{"formula": "β-Si3N4(0001) with 6.0 F and 6.0 NH per nm², after adsorbing 1.3 HF per nm²", "case": "removal of one surface atom as SiF4(g), 1.50 nm² cell", "xc": "rev-vdW-DF2//r2SCAN+rVV10", "remark": "not checked against measurements; a rebuilt layer, which a real surface needn't reach; an upper bound", "E_rem, lowest value among the sites found, any ligands sourced from the surface [eV]": 4.06}
{"formula": "gas-phase dissociative electron attachment e⁻ + Rh(C5Me5)(C2H4) → Rh(C5Me5)⁻ + C2H4", "xc": "ωB97M-V//ωB97X-D3(BJ)", "remark": "not checked against measurements", "thermodynamic threshold (T = 0 K) [eV]": 1.43}
{"formula": "electron-impact cracking of GeHI gas to GeI⁺ + H + 2e⁻", "xc": "r2SCAN-D4//ωB97X-D3(BJ)", "remark": "not checked against measurements", "thermodynamic threshold (T = 0 K) [eV]": 9.96}
{"formula": "rearranged, otherwise bare β-Ga2O3(010) slab with H adatoms at an areal density of 10.2 nm⁻²", "case": "reaction H(g) → H(surface), 1.37 nm² supercell", "xc": "r2SCAN+rVV10", "remark": "not checked against measurements; a rebuilt layer, which a real surface needn't reach", "avg. reaction energy, zero to current coverage [eV]": -2.92}
{"formula": "monoclinic HfO2", "sg": "P21/c", "case": "interstitial Rh, charge -1", "xc": "DFT-r2SCAN", "remark": "such values missed their lab check", "initial-state ΔEB(O 1s) w.r.t. perfect crystal (one atom at r = 2.9 Å from defect center, higher-valued of 2 site types at this r) [eV]": -0.22, "initial-state EB(defective) − EB(pristine) for O 1s, averaged over 2 atoms 3.1 Å from the defect center [eV]": -0.13}
{"formula": "low-density amorphous InGaZnO4 (4.75 g/cm³)", "case": "O atom (bonded to 2 In and 2 Zn; 2.51 Å from the defect) at an O vacancy holding two H (charge +2; as one H on metal and a hydroxyl; the missing O was bonded to 1 In and 3 Zn; nearest metals Zn at 1.9 Å, In at 1.9 Å, Zn at 2.0 Å, Zn at 3.1 Å and Zn at 3.2 Å)", "xc": "DFT-r2SCAN", "remark": "such values missed their lab check; a learned potential made the glass", "C_Q (e²qQ/h) of ¹⁷O [MHz]": -2.20, "asymmetry parameter η of the electric field gradient tensor": 0.38}
{"formula": "oxygen vacancy (V_O) close to the interface between amorphous SiO2 and amorphous InGaZnO4 (model 2)", "case": "3.2 Å into the amorphous InGaZnO4 from interface 1, total charge +2, reaction: H in the O vacancy + H on a nearby anion → the vacancy + H2", "xc": "r2SCAN + transition-state theory with a kT/h prefactor", "remark": "one path at one site in one model; not checked against measurements", "lg(kf/s⁻¹), ZPE-corrected, at 125 °C": -10.6, "lg(kf/s⁻¹), ZPE-corrected, at 400 °C": -0.8}
{"formula": "wurtzite AlN", "sg": "P63mc", "case": "As on Al's site, in the growth that favours it most, with chemical potentials relative to the elements of 0 eV for As and -2.23 eV for Al", "xc": "r2SCAN with HSE06 band edges", "remark": "an unsure finite-size correction; not checked against measurements", "formation energy at the VBM for charge state -3 [eV]": 19.35, "formation energy at the VBM for charge state -4 [eV]": 25.00}
{"formula": "formation of CH3C(O)CC(CH3)O* + OH* from acac* + O* on the Ir(211) facet", "case": "acac: acetylacetonate", "xc": "rev-vdW-DF2", "remark": "not checked against measurements", "ΔE of reaction with adsorbates at infinite separation [eV]": -0.09}
{"formula": "clean (100)-oriented TiN surface", "case": "reaction [C2H3O2]* + Mo(PhEt)2 → [C2H3O2]Mo(PhEt)* + PhEt (Mo(PhEt)2 = bis(ethylbenzene)molybdenum) at a full inhibitor layer of acetic acid (bound by AcOH → C2H3O2* + ½ H2; 5.6 per nm²), surface cell area 1.78 nm²", "xc": "r2SCAN+rVV10", "remark": "not checked against measurements; a spectator ligand has slipped on or left its metal; an unconfirmed saddle", "apparent barrier (transition state vs. separated reactants) [eV]": 3.03, "barrier height measured from the adsorbed state [eV]": 3.63}
{"formula": "amorphous Si2N2O (1.7 NH2/nm², 3.4 OH/nm², 3.4 NH/nm²)", "case": "reaction O-H* + HfCp(NMe2)3 → O-Hf(C5H5)(NMe2)2* + HNMe2 (HfCp(NMe2)3 = (cyclopentadienyl)tris(dimethylamido)hafnium), 1.18 nm² supercell, gas pressure 10 Pa", "xc": "transition-state theory on r2SCAN+rVV10", "remark": "this method missed its lab check on sticking probabilities; its edge-sharing tetrahedra may be unusually reactive; one patch of a glass that a learned potential made; the slab has a lower form", "Arrhenius activation energy for reaction from the adsorbed state (250 °C) [eV]": 0.04, "log10(A / s⁻¹) for the reaction from the adsorbed state at 250 °C": 12.6, "base-10 logarithm of the unimolecular rate constant from the adsorbed state in s⁻¹ at 250 °C": 12.1, "common logarithm of the rate coefficient for the reverse process (per second) at 250 °C": 6.4, "log10 of the reactive uptake coefficient at 250 °C": 0.0}
{"formula": "Al2O3 on cation-terminated In0.5Ga0.5As(001)", "case": "O atom (bonded to 3 Al at 1.79 to 1.81 Å; 2.5 Å from the defect's centre; 2.6 Å into the amorphous Al2O3 from the interface) at an O vacancy (charge +2; 3.3 Å into the amorphous Al2O3 from the interface) in a stack", "xc": "DFT-HSE06", "remark": "one small model of the interface; the alloy is an ordered stand-in", "O IAO charge (ground state) [e]": -0.90}
{"formula": "step in which adsorbed CCHO and adsorbed O react to give adsorbed CCO and adsorbed OH on Mo(321)", "xc": "r2SCAN+rVV10//rev-vdW-DF2", "remark": "the same calculation in rev-vdW-DF2 missed its lab check", "reaction barrier referenced to the separately adsorbed reactants [eV]": 1.72}
{"formula": "RuSi", "sg": "Pm-3m", "case": "C trapped at a vacancy of Ru, C next to 2 Si and 3 Ru", "xc": "PBEsol on rescaled r2SCAN geometries", "remark": "not checked against measurements", "binding energy Eb between the vacancy and the C interstitial (zero-point vibrations omitted, positive if binding is favourable) [eV]": 0.90, "trapping energy of interstitial carbon at the vacancy (positive if trapping is favourable, including r2SCAN zero-point energy) [eV]": 0.90}
{"formula": "H⁺-consuming reaction of aqueous [TaO(OH)4(H2O)]⁻ with Cl⁻ yielding [TaOCl(OH)3(H2O)]⁻ + H2O", "xc": "ωB97M-V/C-PCM//B3LYP-D4 with no outer waters and a literature proton hydration energy", "remark": "not checked against measurements, and ωB97M-V/SMD's mean absolute error on binding constants is 8.1 log units", "log_10 K (25 °C)": 7.1}
{"formula": "gaseous MoF3Cl2", "xc": "PBE0-D3(BJ)", "dipole moment of the molecule, μ [D]": 0.40, "highest occupied molecular orbital (HOMO) energy [eV]": -7.98, "calculated HOMO/LUMO gap, ΔEH-L [eV]": 3.08, "ZPE [kJ mol⁻¹]": 25.5, "standard molar entropy at 298 K [J/(mol K)]": 383, "harmonic vibrational frequency of the most intense IR band [cm^-1]": 736}
{"formula": "aqueous species Bi(NH3)2(OH)(H2O)3²⁺", "case": "roughly octahedral, singlet", "xc": "B3LYP-D4/C-PCM with no outer waters", "highest vibrational wavenumber in the harmonic approximation [cm^-1]": 3837}
{"formula": "gaseous BClI2⁺", "case": "doublet, rearranged, cation of: chlorodiiodoborane", "xc": "ωB97X-D3(BJ)", "B-Cl internuclear distance [angstrom]": 1.671, "d_min(B–I) [angstrom]": 2.115}
{"formula": "the gas-phase reaction BMe2(OiPr) → BMe2(OH) + propene", "xc": "ωB97M-V//PBE0-D3(BJ)", "remark": "not checked against measurements", "enthalpy of activation at 298 K (one step) [kJ mol⁻¹]": 256.8, "GTS − G_reactants at 298 K and 1 bar, single step [kJ mol⁻¹]": 252, "GTS − G_reactants at 500 K and 1 bar, single step [kJ mol⁻¹]": 250, "GTS − G_reactants at 700 K and 1 bar, single step [kJ mol⁻¹]": 248}
{"formula": "H-elimination step cyclo[CCHCHCHCH]* → cyclo[CCCHCHCH]* + H* on an Rh(211) slab", "xc": "rev-vdW-DF2", "remark": "this method missed its lab check", "intrinsic activation energy of the surface step, from the adsorbed reactant [eV]": 0.83}
{"formula": "bare Pt(111)", "case": "reaction MoCl5 → MoCl4* + Cl* at a full inhibitor layer of ethanol (bound by EtOH → C2H5O* + ½ H2; 4.2 per nm²), 1.67 nm² cell, gas at 10 Pa", "xc": "transition-state theory on optB88-vdW//r2SCAN+rVV10", "remark": "not checked against measurements; from a constrained structure, not a true saddle; the product can fall back, so it assumes a further step that takes 1 s; the reference layer relaxed to a lower form; with estimated vibrations", "log10 of the site-normalized net reaction rate in s⁻¹ at 250 °C, with competing channels neglected": -5.8, "log10 of the site-normalized net reaction rate in s⁻¹ at 400 °C, with competing channels neglected": -7.5, "log10 of the site-normalized net reaction rate in s⁻¹ at 550 °C, with competing channels neglected": -8.6}
{"formula": "GaN", "sg": "P63mc", "case": "recoiling Ga atom, wurtzite structure, bonded to 4 N, 192-atom cell at 0 K, kicked about 3° off the line of one of its bonds, away from that neighbour, 67° from pointing at a bonded neighbour, 72° from the c axis, on a line that passes 1.3 Å from the Ga atom 4.3 Å ahead, one trajectory after a recoil of 24.8 eV", "xc": "RPBE on r2SCAN geometries", "remark": "not checked against measurements", "excess potential energy ΔE_pot over the pristine lattice at the trajectory's highest-energy snapshot [eV]": 18.93}
{"formula": "elementary step CH2C(CH2)N* + * → CH2CN* + CH2* on Si-terminated NiSi2(111)", "xc": "rev-vdW-DF2", "breaking C–C bond length in the transition state [angstrom]": 2.23, "ν_imag of the transition state (magnitude, slab frozen) [cm^-1]": 330, "net adsorbate charge at the transition state from Bader analysis [e]": -1.84, "ΔE_ZPE‡ for the forward reaction [eV]": -0.10}
{"formula": "gaseous c-C4HF7", "case": "name: heptafluorocyclobutane", "xc": "binary-encounter-Bethe (BEB) theory on Hartree-Fock orbitals with an ωB97M-V threshold", "remark": "not checked against measurements; its ionization threshold is unsure", "electron energy at the peak of the ionisation cross section [eV]": 122}